At the r2SCAN level, SrLa₇Ni₄Se₈S₈ (space group Cm, No. 8) shows a ΔE_f of -1.80 eV atom⁻¹.
According to r2SCAN, YZr₂N₃ (space group P4/nmm, No. 129) has a ΔE_f of -1.92 eV atom⁻¹.
According to r2SCAN, Re₄Pt₃ (space group P3̄m1, No. 164) has a ΔE_f of 0.00 eV atom⁻¹.
According to r2SCAN, CaNi₃O₆ (space group Cmmm, No. 65) has a ΔE_f of -1.42 eV atom⁻¹.
According to r2SCAN, Be₂ThGeN₄ (space group I4̄2m, No. 121) has a ΔE_f of -0.93 eV atom⁻¹.
At the r2SCAN level, TlGa₃Al₄I₁₆ (space group P2, No. 3) shows a ΔE_f of -0.69 eV atom⁻¹.
According to r2SCAN, Ta₂WTc (space group Fm3̄m, No. 225) has a ΔE_f of -0.32 eV atom⁻¹.
According to r²SCANh, NaPbMgInSe4 (space group Imma) has a ΔE_f of -1.02 eV atom⁻¹.
At the r²SCAN+rVV10 level, Ba₄HfBi₄ (space group P4̄3n, No. 218) shows a ΔE_f of -1.00 eV atom⁻¹.
At the r2SCAN level, LiCo2Ga3 (space group P-3m1) shows a ΔE_f of -0.19 eV atom⁻¹.
According to r²SCAN+rVV10, Rb₂ZrAs₂ (space group P4₂/mcm, No. 132) has a ΔE_f of -0.77 eV atom⁻¹.
According to r2SCAN, Co₂Ga₃ (space group P3̄m1, No. 164) has a ΔE_f of -0.16 eV atom⁻¹.